KSrCeCl6 (space group P-31c) by r²SCAN+U -> Ce local moment 0.99 μ_B
TlCeCoF6 (space group P-31c) by r²SCAN+U -> Ce local moment 0.94 μ_B, Co local moment 2.65 μ_B
EuYCl4 (space group C2/c) by r²SCAN+rVV10 -> Eu local moment 6.88 μ_B
CsRb2NpBr6 (space group P21/c) by r²SCAN+U -> Np local moment 3.78 μ_B